Calculated properties

transition-state theory on r²SCAN+rVV10 (no better than guessing on published processes) predicts that the initial uptake of tricarbonyl(trimethylenemethane)ruthenium after the inhibitor acetylacetone (enol) (100 Pa; a full layer wherever it stays) on clean Co(0001) vs. amorphous SiO2 with 4.1 OH/nm² (p_precursor = 10 Pa) (remark: this method missed its lab check on sticking probabilities; first steps on ideal surfaces, not a film's selectivity; one patch of a glass that a learned potential made; the limits are for a further step that takes 1 s or no time; the reference surface relaxed to a lower form; the slab has a lower form; this approach missed its lab check on selectivity; uptake on Co(0001) is rough) has a lower bound on the orders of magnitude by which uptake is faster on Co(0001) than on SiO2 at 250 °C of -10.1, a lower bound on the orders of magnitude by which uptake is faster on Co(0001) than on SiO2 at 350 °C of -9.8, an upper limit of log10(R_Co(0001)/R_SiO2) for uptake at 250 °C of -8.6 and an upper limit of log10(R_Co(0001)/R_SiO2) for uptake at 350 °C of -4.8.